Calculated properties

crystal  system  theory  remark  result
a-Si3N4 with 4.3 NH2/nm² and 4.3 NH/nm²  reaction N-H* + Mo(MeCp)(CO)2(NO) → N-Mo(CO)2(NO)* + MeCpH (Mo(MeCp)(CO)2(NO) = dicarbonyl(methylcyclopentadienyl)(nitrosyl)molybdenum) at a full inhibitor layer of acetic acid (bound by AcOH + NH2* → C2H3O2* + NH3; 4.3 per nm²), less one molecule per cell,, 1.16 nm² cell  r2SCAN+rVV10  one patch of a glass that a learned potential made; the slab has a lower form  reacting H-C distance at the transition state 1.33 Å; reacting Mo-N distance at the transition state 2.34 Å; reacting N-H distance at the transition state 1.52 Å; reacting Mo-C distance at the transition state (shortest of 5) 2.46 Å; reacting Mo-C distance at the transition state (longest of 5) 4.21 Å
amorphous SiO2 with 4.1 OH per 100 Å² of surface  reaction O-H* + Mo(PhEt)2 → O-Mo(PhEt)(PhEt·H)* (Mo(PhEt)2 = bis(ethylbenzene)molybdenum) at a full inhibitor layer of bis(dimethylamino)dimethylsilane (bound by SiMe2(NMe2)2 + H* → SiC4H12N* + C2H7N; 2.1 per nm²), 1.45 nm² cell  r2SCAN+rVV10  one patch of a glass that a learned potential made; the slab has a lower form  reacting H-C distance at the transition state 1.43 Å; reacting Mo-O distance at the transition state 2.34 Å; reacting O-H distance at the transition state 1.19 Å; reacting Mo-C distance at the transition state 3.03 Å
amorphous HfO2 with 6.7 OH per 100 Å² of surface  reaction O-H* + Ru(EtCp)2 → O-Ru(EtCp)* + EtCpH (Ru(EtCp)2 = bis(ethylcyclopentadienyl)ruthenium) at a full inhibitor layer of trimethoxy(propyl)silane (bound by Si(nPr)(OMe)3 + H* → SiC5H13O2* + CH4O; 2.5 per nm²), less one molecule per cell,, 1.19 nm² cell  r2SCAN+rVV10  a surface atom is drawn up, over an unknown barrier; an unconfirmed saddle; one patch of a glass that a learned potential made  reacting H-C distance at the transition state 1.27 Å; reacting Ru-O distance at the transition state 2.06 Å; reacting O-H distance at the transition state 1.35 Å; reacting Ru-C distance at the transition state (shortest of 5) 2.23 Å; reacting Ru-C distance at the transition state (longest of 5) 3.00 Å
disordered RuO2 layer on Ru(0001), with 3.8 OH per nm² (a model of ruthenium's native oxide)  reaction O-H* + Ru(tmm)(CO)3 → O-Ru(CO)3(tmm·H)* (Ru(tmm)(CO)3 = tricarbonyl(trimethylenemethane)ruthenium) at a full inhibitor layer of butanethiol (bound by BuSH + OH* → C4H9S* + H2O; 3.8 per nm²), less one molecule per cell,, 1.57 nm² cell  r2SCAN+rVV10  an unconfirmed saddle; one patch of a glass that a learned potential made; the reference layer relaxed to a lower form  reacting H-C distance at the transition state 2.22 Å; reacting Ru-O distance at the transition state 2.55 Å; reacting O-H distance at the transition state 0.97 Å; reacting Ru-C distance at the transition state 3.13 Å
bare Co(0001)  reaction [C6H5N]H* + Ru(EtCp)2 → [C6H5N]Ru(EtCp)* + EtCpH (Ru(EtCp)2 = bis(ethylcyclopentadienyl)ruthenium) at a full inhibitor layer of aniline (bound by aniline → C6H6N* + ½ H2; 2.0 per nm²), less one molecule per cell,, 1.47 nm² cell  r2SCAN+rVV10  -  reacting H-C distance at the transition state 1.34 Å; reacting Ru-N distance at the transition state 2.02 Å; reacting N-H distance at the transition state 1.38 Å; reacting Ru-C distance at the transition state (shortest of 5) 2.27 Å; reacting Ru-C distance at the transition state (longest of 5) 3.45 Å
hydroxylated monoclinic ZrO2 (-111) surface with a bridging OH density of 4.5 nm⁻²  reaction O-H* + Ru(EtCp)2 → O-Ru(EtCp)* + EtCpH (Ru(EtCp)2 = bis(ethylcyclopentadienyl)ruthenium) at a full inhibitor layer of acetic acid (bound by AcOH + OH* → C2H3O2* + H2O; 4.5 per nm²), less one molecule per cell,, 1.33 nm² cell  r2SCAN+rVV10  -  reacting H-C distance at the transition state 1.33 Å; reacting Ru-O distance at the transition state 3.13 Å; reacting O-H distance at the transition state 1.34 Å; reacting Ru-C distance at the transition state (shortest of 5) 2.18 Å; reacting Ru-C distance at the transition state (longest of 5) 3.23 Å
amorphous TiO2 with 4.1 OH per nm²  reaction O-H* + Ru(tmm)(CO)3 → O-Ru(CO)3(tmm·H)* (Ru(tmm)(CO)3 = tricarbonyl(trimethylenemethane)ruthenium) at a full inhibitor layer of aniline (bound by aniline + OH* → C6H6N* + H2O; 2.7 per nm²), 1.46 nm² cell  r2SCAN+rVV10  an unconfirmed saddle; one patch of a glass that a learned potential made  reacting H-C distance at the transition state 1.60 Å; reacting Ru-O distance at the transition state 2.19 Å; reacting O-H distance at the transition state 1.11 Å; reacting Ru-C distance at the transition state 3.58 Å